Crystal & Symmetry & Functional & Relative total energy (Pbcm phase taken as zero) [meV per atom] \\
\hline
alpha-PbO & P4/nmm & optB88-vdW & 7.39 \\